Simulation summary

crystal; system; theory; remark; result
bare copper(111); trimethoxy(phenyl)silane adsorbed, 1.48 nm² cell, gas at 10 Pa; transition-state theory on rev-vdW-DF2//r2SCAN+rVV10; this method missed its lab check on desorption; log10 of the equilibrium fractional coverage by the intact molecule at 250 °C, ignoring reactions -7.3
gaseous Rh(MeCp)(cod); name: (1,5-cyclooctadiene)(methylcyclopentadienyl)rhodium; PBE0-D3(BJ)//ωB97X-D3(BJ); not checked against measurements; "vertical ionization energy 6.82 eV; adiabatic ionisation energy 6.38 eV"
gas-phase dissociation ZnMe(vinyl) → ZnMe + C2H3; -; PBE0-D3(BJ)//ωB97X-D3(BJ); not checked against measurements; bond dissociation energy at 0 K 3.34 eV
clean (111) surface of iridium; "Cl atom (bonded to 3 Ir of the surface; one of 2 alike) of reacted PCl3 (split into ClP (on Ir) and 2 × Cl (on Ir)), coverage 0.98 per nm²"; RPBE ΔSCF on r2SCAN+rVV10 geometries; "not checked against measurements; other products may be lower"; ΔEB(Cl 2p3/2) relative to P-bonded Cl in PCl3 gas with the surface's pre-adsorption work function added -2.23 eV
nitrogen-containing SiO2 on the ±(0001) surfaces of 4H-SiC; "interstitial H (charge 0; spin moment 1 μB; 1.0 Å into the amorphous SiO2 from the interface at the C face (000-1) of 4H-SiC; nearest its centre are H at 0.0 Å, O at 1.0 Å and O at 1.7 Å) in a stack"; PBEsol on HSE06 geometries; "atoms' shifts narrowly missed their lab check; one small model of the interface; the H stays a proton, with its electrons on the stack's own atoms"; "defect-induced initial-state O 1s core-level shift for one atom 1.0 Å from the defect center -0.71 eV; defect-induced initial-state O 1s core-level shift for one atom 1.7 Å from the defect center 0.56 eV; defect-induced initial-state Si 2p core-level shift for one atom 2.3 Å from the defect center -0.51 eV; defect-induced initial-state Si 2p core-level shift for one atom 2.5 Å from the defect center 0.27 eV; defect-induced initial-state C 1s core-level shift for one atom 2.6 Å from the defect center -1.64 eV; defect-induced initial-state O 1s core-level shift for one atom 2.6 Å from the defect center 0.29 eV"
antipolar orthorhombic (Pbca) Hf0.5Zr0.5O2 with Bi on 12.5% of the cation sites and compensating vacancies on 3.12% of the O sites; stress-free, one quasi-random Hf14Zr14Bi4O62 cell; r2SCAN+rVV10; -; "mean atomic charge of Bi from Bader analysis 1.98 e; mean atomic charge of Hf from Bader analysis 2.72 e; mean atomic charge of Zr from Bader analysis 2.68 e; mean atomic charge of O from Bader analysis -1.35 e"
Ge(100)-(2×1):Cl with one Cl on each dimer atom; "etch step (*Ge)GeCl3 → *GeCl + GeCl2(g) (GeCl2 leaving; once the site has reacted with 2 HCl), 1.28 nm² cell"; r2SCAN+rVV10; includes the strain of a crowded layer; "ZPVE correction to the reaction barrier -0.03 eV; ΔZPE for the step to the separated products -0.05 eV"
interface-adjacent H interstitial in the Al2O3/GaN(0001) heterostructure; 3.7 Å into the amorphous Al2O3 from interface 1, the Ga face, (0001), of GaN against Al2O3, bonded to 1 O at charge +1, bonded to 1 Al at charge -1; HSE06; "one site in one model; this method missed its lab check"; isotropic HFCC (1H) of the atom with the largest spin population, charge state 0 815.4 MHz
interstitial Al in amorphous Al2SiO5; Fermi level at mid-gap; HSE06 on r2SCAN geometries; "not checked against measurements; a learned potential made the glass"; charge state with the lowest formation energy 3 e
bare ruthenium(0001); "tricarbonyl(1,3-cyclohexadiene)ruthenium adsorbed on a full inhibitor layer of (dimethylamino)trimethylsilane (bound by SiMe3(NMe2) → SiC5H14N* + ½ H2; 1.9 per nm²), less one molecule per cell,, 1.57 nm² cell"; transition-state theory on rev-vdW-DF2//r2SCAN+rVV10; "not checked against measurements; the inhibitors move aside, over an unknown barrier; with estimated vibrations"; "Arrhenius activation energy of molecular desorption at 250 °C 3.38 eV; base-10 logarithm of the rate constant for desorption of the intact molecule in s⁻¹ at 150 °C -19.4; base-10 logarithm of the rate constant for desorption of the intact molecule in s⁻¹ at 250 °C -11.7; base-10 logarithm of the rate constant for desorption of the intact molecule in s⁻¹ at 350 °C -6.5"
aqueous conversion of [Au(C2H3N3)(OH)] (linear, singlet, ligand bound by 1 ring N, protonated at ring N) to [Au(C2H2N3)(H2O)] (linear, singlet, ligand bound by 1 ring N); "balanced by liquid water; ligand, in any protonation state: 1,2,4-triazole"; PBE0-D3(BJ)/SMD//B3LYP-D4 with no outer waters; not checked against measurements; standard Gibbs free energy change at 25 °C 9.1 kJ mol⁻¹
oxygen vacancy in amorphous indium–gallium oxide (In:Ga atomic ratio 1:2); mean over samples; HISS + transition-state theory with r2SCAN prefactors; "a learned potential made the glass; not checked against measurements"; "log10 D (cm²/s) at 100 °C, EF at the CBM, with trapping in charge state 0 -28.3; log10 D (cm²/s) at 200 °C, EF at the CBM, with trapping in charge state 0 -22.4; log10 D (cm²/s) at 300 °C, EF at the CBM, with trapping in charge state 0 -18.5; log10 D (cm²/s) at 400 °C, EF at the CBM, with trapping in charge state 0 -15.8"
perovskite-phase LaAlO3; (110) film at -2% biaxial strain, space group Imma, pseudocubic axes a ≤ b; LDA; not checked against measurements; "cell length a 3.738 Å; unit cell parameter b 3.738 Å; unit-cell edge length c 3.673 Å; cell volume per formula unit 51.31 Å³; average cation–anion–cation bond angle between linked octahedra 169.3 degrees; greatest deviation of any interaxial angle from 90° 2.0 degrees"
amorphous InGaZnO_x (In/Ga/Zn molar ratio 1/3/6); "Zn atom (neighbours O at 1.85, 1.88 and 1.91 Å; nearest metal Zn at 3.04 Å; 2.62 Å from the defect) at an O vacancy (charge +2; the missing O was bonded to 1 Ga and 3 Zn; nearest metals Ga at 2.1 Å, Zn at 2.4 Å, Zn at 2.4 Å, Zn at 2.6 Å and Zn at 2.9 Å)"; HSE06 on r2SCAN geometries; "such values missed their lab check; a learned potential made the glass; includes a lasting rearrangement of the glass"; "C_Q(⁶⁷Zn) 59.2 MHz; quadrupolar asymmetry parameter ηQ 0.11"
amorphous InGaZnO_x (In/Ga/Zn molar ratio 10/1/1); "O atom (bonded to 3 In; to 4 In without the defect; 2.93 Å from the defect) at an O vacancy holding one H (charge +1; as H on metal; the missing O was bonded to 3 In; nearest metals In at 2.0 Å, In at 2.3 Å, In at 2.4 Å, In at 3.1 Å and In at 3.6 Å)"; r2SCAN; "not checked against measurements; a learned potential made the glass; without the cell's charged background, about 0.2 eV higher per unit of positive charge; with the core hole its sign may differ"; "O 1s XPS binding energy shift (initial-state approximation) referenced to the mean of all O sites in the defect-free film -0.40 eV; change in the atom's initial-state O 1s binding energy on introducing the defect -0.14 eV"
dissociation of gaseous C2H⁺ into CH and C⁺; parent molecule: ethynyl radical; ωB97M-V//ωB97X-D3(BJ); not checked against measurements; reaction energy for dissociation at 0 K 7.33 eV